Calculated properties

- Si(111)/NiSi(100) heterointerface with B atoms occupying Si sites, 0.65 × 10¹⁴ atoms per square centimeter: r2SCAN (remark: a nearly equal site gives another shift; the contact is strongly strained; the reference site may not be converged; an idealized interface; this method failed its lab check) energy change on moving the impurity from bulk silicon to the interface -0.50 eV, E<sub>seg</sub> (relative to bulk NiSi) -1.15 eV
- Sc substituting for W at the WSi<sub>2</sub>(110)/Si(001) interface, 0.56 × 10¹⁴ atoms per square centimeter: r2SCAN (remark: another sort of site lies lower; an idealized interface; this method failed its lab check) E<sub>seg</sub> (relative to bulk WSi<sub>2</sub>) -0.62 eV, change in n-type Schottky barrier height (doped − undoped) 0.05 eV
- Sb_N at the Pt(311)/GaN(10-10) interface, 2.02 × 10¹⁴ atoms per square centimeter: HSE06 (remark: a nearly equal site gives another shift; a lone dopant may differ; an idealized interface; the same calculation in r2SCAN failed its lab check on Si and Ge) E<sub>seg</sub> (relative to bulk GaN) -6.94 eV, change in n-type Schottky barrier height (doped − undoped) -1.06 eV
- substitutional Sb impurity (Ge or Si site) at the SiO<sub>2</sub>/Si<sub>0.75</sub>Ge<sub>0.25</sub>(001) interface, 0.83 × 10¹⁴ atoms per square centimeter: r2SCAN (remark: the reference site may not be converged; an idealized interface; this method failed its lab check) E<sub>seg</sub> (relative to bulk Si<sub>0.75</sub>Ge<sub>0.25</sub>) 0.08 eV
- Mg in place of Ga at the interface of HfN(111) on GaN(0001), 2.85×10¹⁴ per cm²: r2SCAN (remark: another sort of site lies lower; the reference site may not be converged; a lone dopant may differ; an idealized interface; this method failed its lab check on Si and Ge) E<sub>seg</sub> (relative to bulk GaN) -1.29 eV
- Sn in place of Ga at the interface of Pd(001) on GaAs(001), 1.56×10¹⁴ per cm²: r2SCAN (remark: the reference site may not be converged; a lone dopant may differ; an idealized interface; this method failed its lab check on Si and Ge) E<sub>seg</sub> (relative to bulk GaAs) -1.32 eV
- substitutional Mg impurity (Al or Ga site) at the Al<sub>0.25</sub>Ga<sub>0.75</sub>As/GaAs(001) interface, 1.56 × 10¹⁴ atoms per square centimeter: HSE06 E<sub>seg</sub> (relative to bulk GaAs) 0.01 eV, E<sub>seg</sub> (relative to bulk Al<sub>0.25</sub>Ga<sub>0.75</sub>As) -0.02 eV, partition energy in Al<sub>0.25</sub>Ga<sub>0.75</sub>As relative to GaAs 0.03 eV
- GaAs/Ge(110) heterojunction with Zn replacing an interfacial Ge atom, 1.46 × 10¹⁴ atoms per square centimeter: HSE06 energy change on moving the impurity from bulk germanium to the interface -0.19 eV